DFT results

| formula | case | theory | remark | result |
|---|---|---|---|---|
| [Fe(NH3)3(H2O)3]²⁺(aq) ⇌ [Fe(NH3)3(OH)(H2O)2]⁺(aq) + H⁺(aq) | - | PBE0-D3(BJ)/SMD//B3LYP-D4 with 12 explicit outer waters | the same calculation in ωB97M-V/SMD missed its lab check; the method's mean absolute error on like measurements is 2.2 log units | acidity constant pK_a at 25 °C 6.8 |
| protolytic equilibrium [FeF3(H2O)3] ⇌ [FeF3(OH)(H2O)2]⁻ + H⁺ in aqueous medium | - | ωB97M-V/SMD//B3LYP-D4 with 12 explicit outer waters | this method missed its lab check; the method's mean absolute error on like measurements is 1.6 log units | acidity constant pK_a at 25 °C 5.1; ΔG°_rxn(25 °C) 29.0 kJ/mol |
| [Ti(H3SiO4)(OH)(H2O)4]²⁺(aq) ⇌ [Ti(H3SiO4)(OH)2(H2O)3]⁺(aq) + H⁺(aq) | ligand, in any protonation state: silicate | ωB97M-V/C-PCM//B3LYP-D4 with no outer waters and a literature proton hydration energy | the same calculation in ωB97M-V/SMD missed its lab check | acidity constant pK_a at 25 °C -12.0 |
| the aqueous equilibrium [InCl2(H2O)4]⁺ ⇌ [InCl2(OH)(H2O)3] + H⁺ | - | r2SCAN-D4/SMD//B3LYP-D4 with 12 explicit outer waters | the same calculation in ωB97M-V/SMD missed its lab check; the method's mean absolute error on like measurements is 2.6 log units | acidity constant pK_a at 25 °C 6.1 |
| reaction [WO2(H3SiO4)(OH)(H2O)2] ⇌ [WO3(H3SiO4)]⁻ + 2 H2O + H⁺ in aqueous solution | ligand, in any protonation state: silicate | PBE0-D3(BJ)/SMD//B3LYP-D4 with no outer waters and a literature proton hydration energy | the same calculation in ωB97M-V/SMD missed its lab check; the method's mean absolute error on like measurements is 4.1 log units | acidity constant pK_a at 25 °C 1.3 |
| the aqueous equilibrium [VO2(H2O)4]⁺ ⇌ [VO(OH)3] + 2 H2O + H⁺ | - | PBE0-D3(BJ)/SMD//B3LYP-D4 with no outer waters and a literature proton hydration energy | the same calculation in ωB97M-V/SMD missed its lab check; the method's mean absolute error on like measurements is 4.1 log units | acidity constant pK_a at 25 °C -10.5 |
| the aqueous equilibrium [ZrF(OH)(H2O)6]²⁺ ⇌ [ZrF(OH)2(H2O)4]⁺ + H2O + H⁺ | - | PBE0-D3(BJ)/SMD//B3LYP-D4 with no outer waters and a literature proton hydration energy | the same calculation in ωB97M-V/SMD missed its lab check; the method's mean absolute error on like measurements is 4.1 log units | acidity constant pK_a at 25 °C -1.8 |
| reaction [MoO3(C2H4NO2)(H2O)]⁻(aq) ⇌ [MoO3(C2H4NO2)(OH)]²⁻(aq) + H⁺(aq) | ligand, in any protonation state: glycinate | DLPNO-CCSD(T)/CBS//B3LYP-D4 plus ωB97M-V/SMD solvation with no outer waters and a literature proton hydration energy | the same calculation in ωB97M-V/SMD missed its lab check; the method's mean absolute error on like measurements is 4.4 log units | acidity constant pK_a at 25 °C 15.5 |
| ionization equilibrium [SiF(OH)3] + H2O ⇌ H⁺ + [SiF(OH)4]⁻ in water | - | ωB97M-V/SMD//B3LYP-D4 with 12 explicit outer waters | this method missed its lab check; the method's mean absolute error on like measurements is 1.6 log units | acidity constant pK_a at 25 °C 7.5; ΔG°_rxn(25 °C) 42.7 kJ/mol |
| aqueous-phase conversion of [TeO2(OH)]⁻ to [TeO2(OH)2]²⁻ that consumes H2O and liberates H⁺ | - | PBE0-D3(BJ)/SMD//B3LYP-D4 with no outer waters and a literature proton hydration energy | the same calculation in ωB97M-V/SMD missed its lab check; the method's mean absolute error on like measurements is 4.1 log units | acidity constant pK_a at 25 °C 21.6 |
| [Al(H3SiO4)(H2O)5]²⁺(aq) ⇌ [Al(H3SiO4)(OH)(H2O)4]⁺(aq) + H⁺(aq) | ligand, in any protonation state: silicate | LC-ωPBE-D3(BJ)/SMD//B3LYP-D4 with no outer waters and a literature proton hydration energy | the same calculation in ωB97M-V/SMD missed its lab check; the method's mean absolute error on like measurements is 4.1 log units | acidity constant pK_a at 25 °C 2.1 |
| the aqueous equilibrium [VO(O2)(OH)2]⁻ ⇌ [VO2(O2)(OH)]²⁻ + H⁺ | ligand, in any protonation state: peroxide | ωB97M-V/SMD//B3LYP-D4 with 12 explicit outer waters plus a DLPNO-CCSD(T) correction found without them | the same calculation in ωB97M-V/SMD missed its lab check; the method's mean absolute error on like measurements is 1.9 log units; a large T1 diagnostic | acidity constant pK_a at 25 °C 5.8 |
| the aqueous equilibrium [WOF3(OH)(H2O)] ⇌ [WO2F3(H2O)]⁻ + H⁺ | - | ωB97M-V/SMD//B3LYP-D4 with 12 explicit outer waters | this method missed its lab check; the method's mean absolute error on like measurements is 1.6 log units | acidity constant pK_a at 25 °C -0.7; ΔG°_rxn(25 °C) -4.0 kJ/mol |
| aqueous-phase conversion of [TiO(OH)3]⁻ to [TiO(OH)4]²⁻ that consumes H2O and liberates H⁺ | - | r2SCAN-D4/SMD//B3LYP-D4 with 12 explicit outer waters | the same calculation in ωB97M-V/SMD missed its lab check; the method's mean absolute error on like measurements is 2.6 log units | acidity constant pK_a at 25 °C 8.3 |
| aqueous-phase conversion of [TeOF5]⁻ to [TeOF5(OH)]²⁻ that consumes H2O and liberates H⁺ | - | ωB97M-V/SMD//B3LYP-D4 with 12 explicit outer waters plus a DLPNO-CCSD(T) correction found without them | the same calculation in ωB97M-V/SMD missed its lab check; the method's mean absolute error on like measurements is 1.9 log units | acidity constant pK_a at 25 °C 11.3 |
| reaction [WO2(OH)2(H2O)2] ⇌ [WO3(OH)]⁻ + 2 H2O + H⁺ in aqueous solution | - | ωB97M-V/SMD//B3LYP-D4 with 12 explicit outer waters | this method missed its lab check; the method's mean absolute error on like measurements is 1.6 log units | acidity constant pK_a at 25 °C 4.8; ΔG°_rxn(25 °C) 27.5 kJ/mol |
| aqueous deprotonation reaction [Zn(C2H4NO2)(H2O)4]⁺ → [Zn(C2H4NO2)(OH)(H2O)3] + H⁺ | ligand, in any protonation state: glycinate | ωB97M-V/C-PCM//B3LYP-D4 with no outer waters and a literature proton hydration energy | the same calculation in ωB97M-V/SMD missed its lab check | acidity constant pK_a at 25 °C 9.2 |
| the aqueous equilibrium [Ni(C3H3O4)(H2O)4]⁺ ⇌ [Ni(C3H2O4)(H2O)4] + H⁺ | ligand, in any protonation state: malonate | PBE0-D3(BJ)/SMD//B3LYP-D4 with 12 explicit outer waters | the same calculation in ωB97M-V/SMD missed its lab check; the method's mean absolute error on like measurements is 2.2 log units | acidity constant pK_a at 25 °C 2.6 |
| aqueous deprotonation reaction [Co(HO2)(H2O)5]⁺ → [Co(HO2)(OH)(H2O)4] + H⁺ | ligand, in any protonation state: peroxide | PBE0-D3(BJ)/SMD//B3LYP-D4 with 12 explicit outer waters | the same calculation in ωB97M-V/SMD missed its lab check; the method's mean absolute error on like measurements is 2.2 log units | acidity constant pK_a at 25 °C 8.1 |
| the aqueous equilibrium C10H16N2O8 ⇌ C10H15N2O8⁻ + H⁺ | ligand, in any protonation state: ethylenediaminetetraacetate | LC-ωPBE-D3(BJ)/SMD//B3LYP-D4 with no outer waters and a literature proton hydration energy | the same calculation in ωB97M-V/SMD missed its lab check; the method's mean absolute error on like measurements is 3.8 log units | acidity constant pK_a at 25 °C 4.5 |
| acid dissociation C5H10NO2⁺ ⇌ C5H9NO2 + H⁺ in water | ligand, in any protonation state: L-prolinate | LC-ωPBE-D3(BJ)/SMD//B3LYP-D4 with no outer waters and a literature proton hydration energy | the same calculation in ωB97M-V/SMD missed its lab check; the method's mean absolute error on like measurements is 3.8 log units | acidity constant pK_a at 25 °C 3.0 |
| aqueous deprotonation with ligand loss [Ag(C3H4N2)(H2O)2]⁺ → [Ag(C3H4N2)(OH)] + H2O + H⁺ | ligand, in any protonation state: imidazole | DLPNO-CCSD(T)/CBS//B3LYP-D4 plus ωB97M-V/SMD solvation with no outer waters and a literature proton hydration energy | the same calculation in ωB97M-V/SMD missed its lab check; the method's mean absolute error on like measurements is 4.4 log units | acidity constant pK_a at 25 °C 8.5 |
| acid dissociation C3H5N2⁺ ⇌ C3H4N2 + H⁺ in water | ligand, in any protonation state: imidazole | LC-ωPBE-D3(BJ)/SMD//B3LYP-D4 with no outer waters and a literature proton hydration energy | the same calculation in ωB97M-V/SMD missed its lab check; the method's mean absolute error on like measurements is 3.8 log units | acidity constant pK_a at 25 °C 7.9 |
| the aqueous equilibrium [Pd(NH3)3(H2O)]²⁺ ⇌ [Pd(NH3)3(OH)]⁺ + H⁺ | - | PBE0-D3(BJ)/SMD//B3LYP-D4 with no outer waters and a literature proton hydration energy | the same calculation in ωB97M-V/SMD missed its lab check; the method's mean absolute error on like measurements is 4.1 log units | acidity constant pK_a at 25 °C 7.0 |